## ZrO2:Ce (6.25 cat%) in the monoclinic P21/c phase, cell and ions relaxed to zero stress, single Zr30Ce2O64 SQS cell
r2SCAN+rVV10 results
mean Born dynamical charge of Ce: 5.53 e
mean Born dynamical charge of Zr: 5.33 e
mean Born dynamical charge of O: -2.67 e

## tetragonal (P42/nmc) Hf0.5Zr0.5O2 with Ce on 6.25% of the cation sites, clamped to the polar phase's (111) plane at -2% biaxial strain, in its own lowest orientation, one quasi-random Hf15Zr15Ce2O64 cell
r2SCAN+rVV10 results
remark: the tetragonal cell is distorted, and is tetragonal only on average
mean Born dynamical charge of Ce: 5.41 e
mean Born dynamical charge of Hf: 5.16 e
mean Born dynamical charge of Zr: 5.27 e
mean Born dynamical charge of O: -2.61 e

## cerium-doped tetragonal-phase ZrO2 (P42/nmc), doping level 3.12% of cation sites, cell and ions relaxed to zero stress, single Zr31CeO64 SQS cell
r2SCAN+rVV10 results
mean Born dynamical charge of Ce: 5.39 e
mean Born dynamical charge of Zr: 5.47 e
mean Born dynamical charge of O: -2.73 e

## Hf0.5Zr0.5O2:Ce (12.5 cat%) in the monoclinic P21/c phase, cell and ions relaxed to zero stress, single Hf14Zr14Ce4O64 SQS cell
r2SCAN+rVV10 results
mean Born dynamical charge of Ce: 5.50 e
mean Born dynamical charge of Hf: 5.25 e
mean Born dynamical charge of Zr: 5.32 e
mean Born dynamical charge of O: -2.65 e

## polar orthorhombic (Pca21) Hf0.25Zr0.75O2 with Ce on 6.25% of the cation sites, cell and ions relaxed to zero stress, single Zr23Hf7Ce2O64 SQS cell
r2SCAN+rVV10 results
mean Born dynamical charge of Ce: 5.53 e
mean Born dynamical charge of Zr: 5.38 e
mean Born dynamical charge of Hf: 5.31 e
mean Born dynamical charge of O: -2.69 e

## cerium-doped tetragonal-phase HfO2 (P42/nmc), doping level 6.25% of cation sites, on a (001) polar-phase template at +2% epitaxial strain, in its own energetically favored orientation, one Hf30Ce2O64 quasirandom configuration
r2SCAN+rVV10 results
remark: the tetragonal cell is distorted, and is tetragonal only on average
mean Born dynamical charge of Ce: 5.40 e
mean Born dynamical charge of Hf: 5.08 e
mean Born dynamical charge of O: -2.55 e

## ZrO2:Ce (9.38 cat%) in the monoclinic P21/c phase, cell and ions relaxed to zero stress, single Zr29Ce3O64 SQS cell
r2SCAN+rVV10 results
mean Born dynamical charge of Ce: 5.54 e
mean Born dynamical charge of Zr: 5.35 e
mean Born dynamical charge of O: -2.68 e

## cerium-doped tetragonal-phase Hf0.5Zr0.5O2 (P42/nmc), doping level 12.5% of cation sites, on a (001) polar-phase template at 0% epitaxial strain, in its own energetically favored orientation, one Hf14Zr14Ce4O64 quasirandom configuration
r2SCAN+rVV10 results
mean Born dynamical charge of Ce: 5.41 e
mean Born dynamical charge of Hf: 5.36 e
mean Born dynamical charge of Zr: 5.45 e
mean Born dynamical charge of O: -2.70 e

## polar orthorhombic (Pca21) HfO2 with Ce on 12.5% of the cation sites, cell and ions relaxed to zero stress, single Hf28Ce4O64 SQS cell
r2SCAN+rVV10 results
mean Born dynamical charge of Ce: 5.49 e
mean Born dynamical charge of Hf: 5.27 e
mean Born dynamical charge of O: -2.65 e